DFT results

1. zinc-blende boron arsenide, carbon-for-arsenic substitution adjacent to the hydrogen interstitial, charge -1, C3v symmetry, local vibrational mode: the 3rd highest of 7 found about its light atoms, 2-fold degenerate: r2SCAN (remark: further local modes may be missing) kinetic energy distribution (KED) fraction for the C atom in the defect 0.61, largest single-atom fractional contribution to the mode kinetic energy among the 3 B neighbors 1.64 Å away from the C of the defect 0.13, 2nd highest kinetic energy distribution (KED) fraction among the 3 boron atoms 1.64 Å from the defect's carbon 0.13, 3rd highest kinetic energy distribution (KED) fraction among the 3 boron atoms 1.64 Å from the defect's carbon 0.13
2. 2H-tungsten diselenide [P6$_{3}$/mmc, hexagonal], niobium-for-tungsten substitution adjacent to a phosphorus-for-selenium substitution, 2H polytype, at the measured lattice, charge 0, Cs symmetry, local vibrational mode: the highest of 3: r2SCAN kinetic energy distribution (KED) fraction for the P atom in the defect 0.83, fraction of the mode's kinetic energy on a Nb atom 2.42 Å from the defect's P atom 0.10, squared amplitude of the normalised mass-weighted eigenvector on a W atom 2.37 Å from the defect P, larger of 2 such values 0.03, fraction of the mode's kinetic energy on a W atom 2.37 Å from the defect's P atom (smaller fraction of 2 such atoms) 0.03, polar angle θ of the displacement relative to c (defect P) 77 deg
3. zinc-blende SiGe [F-43m], C on Si's site next to a vacancy of Si, an ordered alloy, charge +1, Cs symmetry, local vibrational mode: the highest of 3: r2SCAN (remark: the cell may be too small; may depend on the cell's size and k-points) kinetic energy distribution (KED) fraction for the C atom in the defect 0.93, fraction of the mode's kinetic energy on a Ge atom 2.05 Å from the defect's C atom 0.04, angle of the mode eigenvector to a ⟨111⟩ axis at the defect's carbon atom 26 deg
4. rutile germanium oxide [P4$_{2}$/mnm, tetragonal], silicon-for-germanium substitution adjacent to the hydrogen interstitial, charge +1, Cs symmetry, local vibrational mode: the 4th highest of 4, mostly of atoms other than the defect's H and Si: r2SCAN (remark: may lie within the host's longitudinal optical band) normalized kinetic energy distribution (KED) weight in the mode for a neighboring O atom 1.72 Å away from the defect's Si 0.55, squared amplitude of the normalized mass-weighted eigenvector on an O atom close to the defect 0.15, kinetic energy distribution (KED) fraction for the Si atom in the defect 0.06
5. rhombohedral lanthanum aluminum oxide [R$\bar{3}$c, rhombohedral], nitrogen-for-oxygen substitution adjacent to a strontium-for-lanthanum substitution, charge +2, C1 symmetry, local vibrational mode: the highest of 3 found about its light atoms: r2SCAN kinetic energy distribution (KED) fraction for the N atom in the defect 0.44, normalized kinetic energy distribution (KED) weight in the mode for a neighboring Al atom 1.83 Å away from the defect's N 0.16, squared amplitude of the normalized mass-weighted eigenvector on an O atom close to the defect 0.14, normalized kinetic energy distribution (KED) weight in the mode for a neighboring O atom 1.46 Å away from the defect's N 0.13, normalized kinetic energy distribution (KED) weight in the mode for a neighboring O atom 1.51 Å away from the defect's N 0.08, polar angle θ of the displacement relative to c (defect N) 61 deg
6. cubic yttrium(III) oxide, silicon-for-yttrium substitution adjacent to the hydrogen interstitial, charge +2, C1 symmetry, local vibrational mode: the 3rd highest of 7, a bend or wag of H across its bond to O: r2SCAN kinetic energy distribution (KED) fraction for the H atom in the defect 0.94, normalized kinetic energy distribution (KED) weight in the mode for a neighboring O atom 0.99 Å away from the defect's H 0.04, angle of the mode eigenvector to a ⟨110⟩ axis at the defect's hydrogen atom 4 deg
7. 2H-tungsten disulphide, tantalum-for-tungsten substitution adjacent to the hydrogen interstitial, 2H polytype, at the measured lattice, charge 0, C2v symmetry, local vibrational mode: the 3rd highest of 4: r2SCAN kinetic energy distribution (KED) fraction for the H atom in the defect 0.96, polar angle θ of the displacement relative to c (defect H) 0 deg
8. gallium(III) nitride, fluorine-for-nitrogen substitution adjacent to a scandium-for-gallium substitution, charge +2, Cs symmetry, local vibrational mode: the only one, mainly a stretch of Sc-F, in a phonon gap: r2SCAN kinetic energy distribution (KED) fraction for the F atom in the defect 0.59, fraction of the mode's kinetic energy on a Sc atom 2.09 Å from the defect's F atom 0.33, polar angle θ of the displacement relative to c (defect F) 73 deg
9. zinc-blende GaSb [F-43m], Si on Sb's site next to interstitial H, charge 0, C3v symmetry, local vibrational mode: the 3rd highest of 4, 2-fold degenerate: r2SCAN kinetic energy distribution (KED) fraction for the Si atom in the defect 0.67, kinetic energy distribution (KED) fraction for the H atom in the defect 0.13, largest single-atom fractional contribution to the mode kinetic energy among the 3 Ga neighbors 2.42 Å away from the Si of the defect 0.07, 2nd highest kinetic energy distribution (KED) fraction among the 3 gallium atoms 2.42 Å from the defect's silicon 0.07, 3rd highest kinetic energy distribution (KED) fraction among the 3 gallium atoms 2.42 Å from the defect's silicon 0.07
10. zinc-blende silicon carbide, aluminum-for-silicon substitution adjacent to the hydrogen interstitial, 3C polytype, charge 0, Cs symmetry, local vibrational mode: the 2nd highest of 3, a bend or wag of H across its bond to C: r2SCAN kinetic energy distribution (KED) fraction for the H atom in the defect 0.93, fraction of the mode's kinetic energy on a C atom 1.10 Å from the defect's H atom 0.03, kinetic energy distribution (KED) fraction for the Al atom in the defect 0.03, angle of the mode eigenvector to a ⟨100⟩ axis at the defect's hydrogen atom 0 deg
11. zinc(II) oxide, sodium-for-zinc substitution adjacent to a sulfur-for-oxygen substitution, charge +3, C1 but nearly Cs symmetry, local vibrational mode: the 2nd highest of 6 found about its light atoms, an asymmetric O-S-O stretch: r2SCAN (remark: further local modes may be missing) kinetic energy distribution (KED) fraction for the S atom in the defect 0.35, fractional contribution to the mode's kinetic energy from the larger contributor of 2 oxygen atoms 1.63 Å from the defect's sulfur 0.33, fraction of the mode's kinetic energy on an O atom 1.63 Å from the defect's S (smaller fraction of 2 such atoms) 0.26, polar angle θ of the displacement relative to c (defect S) 90 deg
12. hafnon (hafnium orthosilicate), fluorine-for-oxygen substitution adjacent to a lanthanum-for-hafnium substitution, charge 0, Cs symmetry, local vibrational mode: the only one, mainly a stretch of Si-F, in a phonon gap: r2SCAN kinetic energy distribution (KED) fraction for the F atom in the defect 0.63, fraction of the mode's kinetic energy on a Si atom 1.64 Å from the defect's F atom 0.31, polar angle θ of the displacement relative to c (defect F) 61 deg
13. bixbyite In2O3 [Ia-3], Mo on In's site next to Si on In's site, charge +2, C1 symmetry, local vibrational mode: the highest of 4 found about its light atoms, mainly a stretch of O-Si: r2SCAN normalized kinetic energy distribution (KED) weight in the mode for a neighboring O atom 1.68 Å away from the defect's Si 0.60, kinetic energy distribution (KED) fraction for the Si atom in the defect 0.32, angle of the mode eigenvector to a ⟨111⟩ axis at the defect's silicon atom 16 deg
14. indium(III) phosphide, nitrogen-for-phosphorus substitution adjacent to the hydrogen interstitial, charge 0, C3v symmetry, local vibrational mode: the 3rd highest of 4, 2-fold degenerate: r2SCAN kinetic energy distribution (KED) fraction for the N atom in the defect 0.89, kinetic energy distribution (KED) fraction for the H atom in the defect 0.04
15. polar orthorhombic hafnium dioxide [Pca2$_{1}$, orthorhombic], titanium-for-hafnium substitution adjacent to the hydrogen interstitial, charge 0, C1 symmetry, local vibrational mode: the 2nd highest of 3, a bend or wag of H across its bond to O: r2SCAN kinetic energy distribution (KED) fraction for the H atom in the defect 0.92, normalized kinetic energy distribution (KED) weight in the mode for a neighboring O atom 0.97 Å away from the defect's H 0.02